## C18H13Br2Cl (space group C2)
r2SCAN+rVV10 results
VB1–VB2 splitting: 0.01 eV